Simulation summary

| crystal | space group | case | theory | remark | result |
|---|---|---|---|---|---|
| beta-Ga2O3 | C2/m | Fe on Ga's site next to interstitial Li, charge +1, spin 5/2, on the Ga site with 6 O at a mean 2.00 Å, about C1 symmetry, nucleus: O with 3 Ga at 1.87 to 2.08 Å and 1 Fe at 2.11 Å, 2.11 Å from the atom with the most spin | PBEsol on HSE06 geometries | - | ¹⁷O Fermi contact term -10.2 MHz; axial component of the ¹⁷O hyperfine tensor, (A∥ − A_iso)/2 -2.88 MHz; C_Q(¹⁷O) -2.49 MHz; atomic spin population (Voronoi partitioning) 0.096 electrons |
| rutile GeO₂ | P4₂/mnm, tetragonal | Fe_Ge center, charge +1, spin 3/2, about D2h symmetry, nucleus: O with 3 Ge at 1.87 to 1.94 Å, 4.3 Å from the atom with the most spin, mean of 2 alike | r²SCAN on HSE06 geometries | in a test radical the isotropic part was over 25% off the all-electron value | ¹⁷O Fermi contact term 0.28 MHz; axial component of the ¹⁷O hyperfine tensor, (A∥ − A_iso)/2 0.55 MHz |